BaScSiF (space group P4/nmm), +1.5% biaxial strain in the (100) plane
functional: WC
computed energy band gap: 0.48 eV

TiSi2-type titanium digermanide
functional: DFT (PBEsol)
remark: without LO-TO splitting
highest optical phonon frequency at Γ: 317 cm^-1

ordered NaSn0.5Ge0.5Br3 (space group R3)
functional: HSE06 hybrid DFT
remark: doubtful: the cell's symmetry or starting geometry may have kept it from a lower structure; without LO-TO splitting
highest optical phonon frequency at Γ: 162 cm^-1

Cl5Cs2GeI (space group I4mm)
functional: PET-MAD-S 1.6+D3(BJ) (machine-learned potential)
E_f: -1.63 eV atom⁻¹

AgCd2Se4Tl (space group I-42m)
functional: PET-OMAD-S (machine-learned potential)
E_f: -0.35 eV atom⁻¹

C4CsN3 (space group P-1)
functional: r2SCAN meta-GGA
frequency of the highest optical mode at Γ in the computed cell: 2283 cm^-1

Cu2GaAlS4 (space group I-42m)
functional: HSE06 hybrid DFT
computed minimum direct energy gap: 2.196 eV

hexagonal SnTi3
functional: optB88-vdW
density of states within about 0.2 eV of the Fermi energy: 1.147 states/eV per atom